[DFT (r2SCAN)] a-InGaZnO4 cooled at a rate of 270 × 10¹² K/s, O atom (neighbours Ga at 1.84 Å (which has 4 O), Zn at 2.01 Å (4 O), Zn at 2.08 Å (4 O), Zn at 2.10 Å (4 O); 2.9 Å from the defect) at interstitial H (charge -1; as H on metal; nearest metals Zn at 1.6 Å, In at 1.9 Å, Zn at 2.9 Å, In at 3.1 Å and Ga at 3.2 Å) (remark: not checked against measurements; a learned potential made the glass; usually not the lowest form at this charge; without the cell's charged background, about 0.2 eV higher per unit of positive charge; with the core hole its sign may differ): initial-state ΔBE(O 1s) vs. the O mean in the defect-free film = 0.28 eV, O 1s binding energy shift in the initial-state approximation, relative to the same atom without the defect = 0.43 eV